formula & space group & theory & result \\
\hline
CaTaN2 & R-3m & DFT-PBEsol & shear modulus G 157 GPa; E 379 GPa \\
yavapaiite-type BaSn(PO4)2 & - & r2SCAN, harmonic & lowest Γ-point optical phonon frequency (r2SCAN, negative if imaginary) 55 cm⁻¹; highest Γ-point phonon frequency without LO-TO splitting (r2SCAN) 1187 cm⁻¹; softest cell-doubling zone-boundary phonon in r2SCAN (imaginary frequencies given as negative) -8 cm⁻¹; highest r2SCAN phonon frequency 1201 cm⁻¹ \\
Cs2U3O8(TeO3)2 & P-1 & DFT (r2SCAN) & bulk modulus B 24 GPa \\
KTiPSe5 & C2/m & DFT (r2SCAN) & mean atomic volume 28.9 A^3/atom \\